bare Ru(0001), surface Ru atom (bonded to 9 Ru, and to W of the adsorbate; 0.1 Å below the adsorbate-free surface's top heavy atom) beside intact adsorbed WF6, coverage 0.99 per nm² by PBEsol ΔSCF on r2SCAN+rVV10 geometries (remark: its lab check passed, but had no case like this) => binding energy Eb of the ruthenium 3d5/2 level with respect to the Fermi energy after calibration to one experimental line 279.55 eV, Ru 3d5/2 BE shift from the substrate signal -0.44 eV